Computed values

Compound; Space group; System; Theory; Remark; me* [m₀]
B6Sb; R-3m; -; r2SCAN; -; 0.21
ordered Sn0.2Si0.8C; R3m; -; optB88-vdW; -; 0.31
BaSr2MgGe2O8; P-3m1; -; PBE; -; 0.38
SbFeO3; P4mm; -; rev-vdW-DF2; -; 1.87
Pb4Sn2Sb2O13; Imm2; -; PBE; -; 0.30
Sr2OS; R-3m; -; PBE; -; 0.47
Mg6WSeO12; R-3; -; PBEsol; -; 0.73
ordered In0.75Al0.25N; Cm; +0.75% biaxial strain parallel to (001); PBEsol; -; 0.06
GeS; -; sheet; PBE; -; 0.33
BaPbSn2O6; I4mm; -; LDA+U; -; 0.20
Cd2Al3GaS8; C2; -; PBEsol; -; 0.25
AgBi2S3Br; P2_1/m; -; PBEsol; -; 0.30
AuCrS2; R-3m; -; PBEsol; doubtful; 0.62
ZnBi2Te4; -; sheet, +3.6% biaxial strain in its plane; PBE; -; 0.08
Sn2Zn2SSe3; Pm; at 2 GPa; rev-vdW-DF2; -; 0.25
ordered YSc0.5In0.5N2; R3m; under +2.25% shear between [1-100] and [0001]; PBEsol; doubtful; 0.37